[r²SCAN molecular dynamics] F-covered α-cristobalite SiO2(101) (4.9 F atoms/nm²), recoil ejection of F from the surface, kick 50° from the outward normal at a random open azimuth to the F atom, which has 1 F-Si bond to the surface and is outermost, 1.63 nm² cell at 0 K, one trajectory after a recoil of 8.901 eV: maximum restoring force on the F atom = 4.56 eV/Å, height gained by the fluorine atom at the force maximum = 0.28 angstrom, θ_exit (from the surface normal, as the F comes clear) = 58 degrees, in-plane kinetic energy of F on leaving the surface = 0.92 eV, slab kinetic energy as the F atom clears the surface = 0.41 eV, maximum substrate atom displacement at the moment of F escape = 0.24 angstrom